Computed values

formula  space group  case  functional  result
CdSeTe₂Zn₂  P2, No. 3  -  LDA  lowest q = 0 optical phonon frequency ν_opt (minus sign if imaginary) 18.82 cm⁻¹
AuClCs₂  Fm3̄m, No. 225  -  PBEsol  lowest q = 0 optical phonon frequency ν_opt (minus sign if imaginary) 53.32 cm⁻¹; average ε∞ 3.932; direction-averaged n(0) 1.983; birefringence Δn (ne − no) 0.000
Rb3Ag3Sb2  R-3m  -  r2SCAN  lowest q = 0 optical phonon frequency ν_opt (minus sign if imaginary) 41.20 cm⁻¹; average ε∞ 6.896; direction-averaged n(0) 2.626
LuGaCO  R-3m  -  HSE06  lowest q = 0 optical phonon frequency ν_opt (minus sign if imaginary) 69.37 cm⁻¹
Fe₂MnSi  Fm3̄m, No. 225  +2.4% shear strain between [110] and [001]  r2SCAN  lowest q = 0 optical phonon frequency ν_opt (minus sign if imaginary) 255.3 cm⁻¹
H₆Li₂O₆Pt  P3̄, No. 147  -1.5% biaxial strain in the (0001) plane  HSE06+D3  lowest q = 0 optical phonon frequency ν_opt (minus sign if imaginary) 162.4 cm⁻¹
NbNi₅  F4̄3m, No. 216  at 4 GPa  r2SCAN  lowest q = 0 optical phonon frequency ν_opt (minus sign if imaginary) 104.9 cm⁻¹
SrCa3O4  Pm-3m  -  r2SCAN  lowest q = 0 optical phonon frequency ν_opt (minus sign if imaginary) 152.6 cm⁻¹; average ε∞ 3.528; direction-averaged n(0) 1.878; birefringence Δn (ne − no) 0.000
AuO₄Sr₂  I4/mmm, No. 139  on the lattice of Sr2CuO4  r2SCAN  lowest q = 0 optical phonon frequency ν_opt (minus sign if imaginary) 113.9 cm⁻¹
Cu2CdVS2Se2  Fmm2  on the lattice of Cu2CdSnS2Se2  SevenNet-0 (machine-learned potential)  lowest q = 0 optical phonon frequency ν_opt (minus sign if imaginary) 51.74 cm⁻¹
BaHfO₈V₂  P3̄m1, No. 164  +2% biaxial strain in the (10-10) plane  PBEsol  lowest q = 0 optical phonon frequency ν_opt (minus sign if imaginary) -25.69 cm⁻¹; average ε∞ 3.881; direction-averaged n(0) 1.970
Cu₂NiSn₄  C2/m, No. 12  -1% uniaxial strain along [001]  r2SCAN  lowest q = 0 optical phonon frequency ν_opt (minus sign if imaginary) 74.60 cm⁻¹
AuLuO₂  R3̄m, No. 166  -  N12  lowest q = 0 optical phonon frequency ν_opt (minus sign if imaginary) 82.88 cm⁻¹; average ε∞ 5.440; direction-averaged n(0) 2.332; birefringence Δn (ne − no) -0.131
ordered In₀.₈Ga₀.₂Sb  Imm2, No. 44  -2.4% biaxial strain in the (001) plane  PBEsol  lowest q = 0 optical phonon frequency ν_opt (minus sign if imaginary) 31.94 cm⁻¹
AgAl4  R-3m  -1% uniaxial strain along [11-20]  r2SCAN  lowest q = 0 optical phonon frequency ν_opt (minus sign if imaginary) 73.33 cm⁻¹
SbSCl  P3m1  -  rev-vdW-DF2  lowest q = 0 optical phonon frequency ν_opt (minus sign if imaginary) 97.05 cm⁻¹
Cu₂Ta  Immm, No. 71  -  PET-OMAD-S (machine-learned potential)  lowest q = 0 optical phonon frequency ν_opt (minus sign if imaginary) 125.1 cm⁻¹
IrNbSi  F4̄3m, No. 216  on the lattice of NbIrGe  HSE06  lowest q = 0 optical phonon frequency ν_opt (minus sign if imaginary) 220.9 cm⁻¹
Ge3Se  Cmcm  -  PBEsol  lowest q = 0 optical phonon frequency ν_opt (minus sign if imaginary) 45.21 cm⁻¹
H₄PtSr₂  I4/mmm, No. 139  -1% biaxial strain in the (001) plane  HSE06  lowest q = 0 optical phonon frequency ν_opt (minus sign if imaginary) 83.76 cm⁻¹
Ba₃Hf₂O₉Sn  P3̄m1, No. 164  -  r2SCAN  lowest q = 0 optical phonon frequency ν_opt (minus sign if imaginary) 94.79 cm⁻¹; average κL at 300 K 7.667 W/(m·K); lattice thermal conductivity perpendicular to the c axis at 300 K 7.795 W/(m·K); lattice thermal conductivity in the c direction at 300 K 7.412 W/(m·K); direction-averaged lattice contribution to the thermal conductivity at 300 K with every element isotopically pure 7.712 W/(m·K)
C38-type AlGeMn  -  +2% uniaxial strain along [001], other dimensions held  r2SCAN  lowest q = 0 optical phonon frequency ν_opt (minus sign if imaginary) 119.8 cm⁻¹
Ba₃La₄S₉  R3, No. 146  -  PBEsol  lowest q = 0 optical phonon frequency ν_opt (minus sign if imaginary) 55.67 cm⁻¹; average ε∞ 5.476; direction-averaged n(0) 2.340; birefringence Δn (ne − no) 0.073
Hf₂MnW₃  R3̄m, No. 166  -  AM05  lowest q = 0 optical phonon frequency ν_opt (minus sign if imaginary) 115.6 cm⁻¹